Calculated properties

We ran BSE on r²SCAN on cubic NF3 [P213] and found that its fluorine K-edge XANES linear dichroic signal is 0.00 Mb and its Bethe-Salpeter exciton binding energy E_b of the first F 1s absorption peak is 8.8 eV.